PET-MAD-S 1.6 (machine-learned potential) predicts that rhombohedral magnesium hafnium carbide (MgHf<sub>2</sub>C) (R3m) has an isotropic shear modulus μ (Hill approximation) of 50.59 GPa, an aggregate Young's modulus Y (VRH) of 126.4 GPa, an energy relative to the P63/mmc phase of 9.38 meV per atom and a Poisson's ratio (Voigt–Reuss–Hill average) of 0.250.

MACE-MPA-0 (machine-learned potential) predicts that tetragonal indium aluminum gallium telluride (In<sub>2</sub>AlGaTe<sub>4</sub>) (I-42m) has an isotropic shear modulus μ (Hill approximation) of 8.19 GPa, an aggregate Young's modulus Y (VRH) of 20.66 GPa, a Poisson's ratio (Voigt–Reuss–Hill average) of 0.261, a speed of sound (longitudinal, polycrystalline) of 2.192 km s⁻¹, a S-wave velocity of the polycrystalline material of 1.247 km s⁻¹ and a Debye temperature derived from elastic moduli of 128.7 K.

PBEsol predicts that tetragonal Sn<sub>5</sub>S<sub>4</sub>Se (I4/mmm) has an isotropic shear modulus μ (Hill approximation) of 30.67 GPa, an aggregate Young's modulus Y (VRH) of 78.67 GPa, a single-crystal elastic constant C11 of 99.97 GPa, a single-crystal elastic constant C12 of 67.01 GPa, a single-crystal elastic constant C13 of 14.45 GPa and a single-crystal elastic constant C33 of 151.2 GPa.

MACE-MPA-0 (machine-learned potential) gives orthorhombic Ti-Co-Zn compound TiCoZn (Cmcm) an isotropic shear modulus μ (Hill approximation) of 58.37 GPa, an aggregate Young's modulus Y (VRH) of 155.5 GPa, a Poisson's ratio (Voigt–Reuss–Hill average) of 0.332, a speed of sound (longitudinal, polycrystalline) of 5.747 km s⁻¹, a S-wave velocity of the polycrystalline material of 2.883 km s⁻¹ and a Debye temperature derived from elastic moduli of 403.6 K.

SevenNet-0 (machine-learned potential) gives monoclinic barium silver selenide (Ba<sub>2</sub>Ag<sub>2</sub>Se<sub>3</sub>) (C2/m) an isotropic shear modulus μ (Hill approximation) of 14.27 GPa, an aggregate Young's modulus Y (VRH) of 37.91 GPa, a Poisson's ratio (Voigt–Reuss–Hill average) of 0.328, a speed of sound (longitudinal, polycrystalline) of 3.079 km s⁻¹, a S-wave velocity of the polycrystalline material of 1.558 km s⁻¹ and a Debye temperature derived from elastic moduli of 168.6 K.

N12 predicts that monoclinic hafnium nickel sulfide (Hf<sub>2</sub>NiS<sub>4</sub>) (Cm) has an isotropic shear modulus μ (Hill approximation) of 45.81 GPa, an aggregate Young's modulus Y (VRH) of 115.5 GPa, a Poisson's ratio (Voigt–Reuss–Hill average) of 0.260, a speed of sound (longitudinal, polycrystalline) of 4.451 km s⁻¹, a S-wave velocity of the polycrystalline material of 2.535 km s⁻¹ and a Debye temperature derived from elastic moduli of 319.5 K.

EAM (force field) predicts that TiPd3Au2 (Cmmm) has an isotropic shear modulus μ (Hill approximation) of 34.10 GPa, an aggregate Young's modulus Y (VRH) of 95.34 GPa, a Poisson's ratio (Voigt–Reuss–Hill average) of 0.398, a speed of sound (longitudinal, polycrystalline) of 3.930 km s⁻¹, a S-wave velocity of the polycrystalline material of 1.617 km s⁻¹ and a Debye temperature derived from elastic moduli of 215.6 K.

PET-OMat-S (machine-learned potential) predicts that La2Ag3Ga (Cm) has an isotropic shear modulus μ (Hill approximation) of 18.09 GPa, an aggregate Young's modulus Y (VRH) of 48.90 GPa, a Poisson's ratio (Voigt–Reuss–Hill average) of 0.351, a speed of sound (longitudinal, polycrystalline) of 3.213 km s⁻¹, a S-wave velocity of the polycrystalline material of 1.538 km s⁻¹ and a Debye temperature derived from elastic moduli of 177.8 K.